Calculated properties

formula  space group  system  functional  remark  defect formation energy [eV]
InGa2TeSe2  P3m1  neutral gallium vacancy (V_{Ga}) (next to 1 In and 3 Se), 48-atom supercell, elemental reference states  DFT (LDA)  doubtful: it includes the strain energy of another functional's geometry  2.28
CdSnZnO3  P21/m  neutral zinc-on-cadmium antisite (Zn_{Cd}), 24-atom supercell, elemental reference states  r2SCAN+D3(BJ)  -  0.12